Ni8Mg3MnSn4 (#221) | PBEsol | magnetic moment 0.23 Bohr magnetons per atom